First-principles data

At the DFT-PBEsol level, monoclinic (P21/c) HfO2 with Lu on 6.25% of the cation sites and compensating vacancies on 1.56% of the O sites (stress-free, one quasi-random Hf30Lu2O63 cell) (remark: not checked against measurements) shows an energy referenced to the polar Pca21 structure of -54.5 meV per formula unit.